Calculated properties

RbBr3 (I4/mcm)
functional: DFT (r2SCAN)
density: 3.56 g/cm³
cohesive energy: 2.22 eV/atom

Na₃PO₄ (No. 62)
functional: r²SCAN+rVV10
density: 2.52 g/cm³
energy above competing phases: 24 meV/atom
cohesive energy: 4.67 eV/atom
experiment: Na3PO4 (P-421c): cohesive energy 3550.7 kJ/mol (enthalpy of atomisation at 298 K)

PaO₂Br (No. 63)
functional: r²SCAN+rVV10
density: 6.67 g/cm³
energy above competing phases: -41 meV/atom
cohesive energy: 6.71 eV/atom

NH4GaBr2 (P1)
functional: DFT (r2SCAN)
density: 3.04 g/cm³
energy above competing phases: 42 meV/atom
cohesive energy: 3.01 eV/atom